Within optPBE-vdW, cubic Ag₃Cd (Pm3̄m, No. 221) (with the lattice vectors of Ag₃In) is found to have a calculated band gap of 0.00 eV. hexagonal STeW (P6₃mc, No. 186) was studied in r²SCAN+D3(BJ), where its calculated band gap equals 0.73 eV. tetragonal InRu₄Zr₅ (P4/mmm, No. 123) (uniaxial strain ε = +2.4% along [100]) was studied in HSE06, where its calculated band gap equals 0.00 eV. Within PBEsol, Sc5Co4Sb (P4/mmm) (spins alternating (110) planes) is found to have a calculated band gap of 0.00 eV. Within r2SCAN, tetragonal NiO₄Y₂ (I4/mmm, No. 139) is found to have a calculated band gap of 1.09 eV. Within HSE06, BaCaZnBi2 (Cmc21) is found to have a calculated band gap of 0.43 eV. orthorhombic Mg₅S₃Te₂ (Immm, No. 71) was studied in PBEsol, where its calculated band gap equals 0.26 eV. rhombohedral AsNaO₆Sc₂ (R3, No. 146) was studied in DD-r²SCANH, where its calculated band gap equals 6.30 eV. monoclinic Al₄S₄SeTe (Cm, No. 8) was studied in HSE06+D3, where its calculated band gap equals 1.66 eV. ScInAl2N4 (Cmmm) was studied in DD-r²SCANH, where its calculated band gap equals 3.57 eV. tetragonal Cu₂GaInS₄ (I4̄2m, No. 121) (P = 1.5 GPa) was studied in mBJ, where its calculated band gap equals 0.99 eV. InGa6As6Sb (R3m) (at 4 GPa) was studied in LDA, where its calculated band gap equals 0.00 eV.